{"compound": "Nb2PdTe6", "space_group": "C2/m", "method": "r²SCAN+rVV10", "exfoliation energy (E_exf) [meV Å⁻²]": 23.4, "E_exf per atom [meV atom⁻¹]": 94, "Fermi-level DOS of the isolated layer [per eV per atom]": 0.23, "energy overlap between the valence and conduction bands of a single layer [eV]": 0.60, "work function of the layer [eV]": 4.82}
{"compound": "triclinic RuSi₄P₄", "space_group": "P1", "system": "Ru-site vacancy (VRu)", "method": "r²SCAN with HSE06 band edges", "full width at half maximum of the emission band at room temperature for hole capture at charge -1 [eV]": 0.22}
{"compound": "Nb5Bi", "space_group": "Cmmm", "system": "(110) surface, ending in half a plane of Bi over Nb", "method": "r²SCAN", "isotropic part of the surface stress tensor (positive for tension) [N/m]": 3.4}
{"compound": "rhombohedral Ga₂HgSe₂(0001)", "space_group": "R3̄m", "system": "Se-terminated, with Ga beneath and, on the other side, Hg-terminated, with Se beneath", "method": "r²SCAN+rVV10", "average surface energy [J/m2]": 0.16, "cleavage energy Ecl [meV Å⁻²]": 19.9, "isotropic part of the mean tensile surface stress [N/m]": 0.0}
{"compound": "PdTe5", "space_group": "P2/m", "system": "(100) surface, ending in Te over Te and PdTe", "method": "r²SCAN+rVV10", "work function Φ [eV]": 4.88}
{"compound": "rutile cobalt fluoride(101)", "system": "F-terminated, with Co beneath, from the bulk band edges", "method": "HSE06", "valence band maximum below the vacuum level [eV]": 7.72}
{"compound": "KCr5S8", "space_group": "C2/m", "system": "(010) surface, ending in KCr5S8 over KCr5S8, from the bulk band edges", "method": "HSE06", "valence band maximum below the vacuum level [eV]": 5.84}
{"compound": "triclinic Y₂BaSi₂O₇F₂", "space_group": "P1̄", "method": "r²SCAN", "convex hull distance ΔE_hull [meV atom⁻¹]": 0.0, "E_coh [eV per atom]": 6.61, "density ρ [g/cc]": 4.63}
{"compound": "Cu2Al2TeSe3", "space_group": "C2", "system": "(001) surface, ending in Cu over Te and, on the other side, ending in Se over Al", "method": "r²SCAN", "average surface energy [J/m2]": 0.42, "isotropic part of the mean tensile surface stress [N/m]": 0.3}
{"compound": "rhombohedral Ag₃NSeO₃", "space_group": "R3c", "system": "neutral N-site vacancy (VN), N-rich", "method": "r²SCAN", "formation energy of the unrelaxed defect [eV]": -0.12, "total magnetic moment change ΔM [μB]": 1}
{"compound": "monoclinic NH₄ScAs₂O₇", "space_group": "P2₁/c", "system": "F-for-O substitution (FO), site 4e at 0.15 0.6 0.02", "method": "r²SCAN with HSE06 band edges", "remark": "The perfect crystal gains by a distortion that a defect or a carrier set off in another calculation, so it is probably unstable at 0 K, and these numbers are for the undistorted form", "free-to-bound emission linewidth at room temperature (electron capture in charge state 0) [eV]": 0.89}
{"compound": "tetragonal Cu₃Y₂Ca(001)", "space_group": "P4/mmm", "system": "Cu-terminated, with Y beneath and, on the other side, Ca-terminated, with Cu beneath", "method": "r²SCAN", "average surface energy [J/m2]": 1.10, "isotropic part of the mean tensile surface stress [N/m]": 0.2}
{"compound": "tetragonal Au₂CaGe₂(103)", "space_group": "I4/mmm", "system": "Au-terminated, with Ge beneath", "method": "r²SCAN", "work function Φ [eV]": 4.22}
{"compound": "orthorhombic distrontium germanide(101)", "system": "Sr-terminated, with Ge beneath, from the bulk band edges", "method": "HSE06", "valence band maximum below the vacuum level [eV]": 2.76}
{"compound": "trigonal Mg₂SrSb₂", "space_group": "P3̄m1", "system": "Li-for-Sr substitution (LiSr)", "method": "DD-RSH-CAM", "acceptor ionization energy (0/−) [eV]": 0.04, "(0/−) defect level below the bottom of the conduction band [eV]": 1.58}
{"compound": "hexagonal SnCu₃", "space_group": "P6₃/mmc", "system": "dilute In solute", "method": "r²SCAN", "remark": "it replaces Sn; with a chemical potential of 0.0 eV for the replaced atom", "solution enthalpy referenced to the pure solute element [eV]": -0.19}
{"compound": "trigonal BaCsB₃O₆", "space_group": "P321", "system": "B-site vacancy (VB), site 6g at 0.2 0.58 0.71, in the growth that favours it most", "method": "r²SCAN with HSE06 band edges", "midgap formation energy [eV]": 3.36}
{"compound": "CaRh₀.₂₅Sn₀.₇₅O₃", "space_group": "Pnma", "system": "random alloy", "method": "r²SCAN", "average magnitude of the local Rh spin moment (atomic spheres) [μB]": 0.52}
{"compound": "InAl2As3", "space_group": "Cc", "system": "interstitial As", "method": "r²SCAN+rVV10 with HSE06 band edges", "remark": "further charges may be stable", "(3+/2+) defect level above the top of the valence band [eV]": 0.20, "(3+/2+) defect level below the bottom of the conduction band [eV]": 1.84, "(2+/+) defect level above the top of the valence band [eV]": 0.22, "(2+/+) defect level below the bottom of the conduction band [eV]": 1.81, "(+/0) defect level above the top of the valence band [eV]": 0.57, "donor ionization energy (+/0) [eV]": 1.47}
{"compound": "hexagonal Nb₂Cs₃Br₉(0001)", "space_group": "P6₃/mmc", "system": "Cs-terminated, with 3 Br beneath, from the bulk band edges", "method": "HSE06", "valence band maximum below the vacuum level [eV]": 4.73}
{"compound": "orthorhombic AlCa₃P₃", "space_group": "Pnma", "system": "Nd-for-Ca substitution (NdCa), site 4c at 0.07 0.25 0.1", "method": "HSE06", "remark": "4f levels left out", "(+/0) defect level above the top of the valence band [eV]": 1.54, "donor ionization energy (+/0) [eV]": 0.02}
{"compound": "rhombohedral Zr₇Sr₂O₁₆", "space_group": "R3̄", "system": "Zr interstitial (Zrᵢ)", "method": "r²SCAN with HSE06 band edges", "remark": "further charges may be stable", "ZPL energy for hole capture by the +3 charge state [eV]": 3.59, "reorganization energy for hole capture by the q = +3 defect [eV]": 1.48, "free-to-bound emission peak (radiative hole capture, initial q = +3) [eV]": 2.11, "full width at half maximum of the emission band at room temperature for hole capture at charge +3 [eV]": 0.75}
{"compound": "MgS", "space_group": "R3m", "system": "P on S's site, site 3a at 0 0 0.31", "method": "HSE06", "acceptor ionization energy (0/−) [eV]": 1.98, "(0/−) defect level below the bottom of the conduction band [eV]": 2.55}
{"compound": "tetragonal AuPdAgF₆(100)", "space_group": "P4₂nm", "system": "F-terminated, with 2 F beneath, from the bulk band edges", "method": "HSE06", "conduction band minimum below the vacuum level [eV]": 6.72}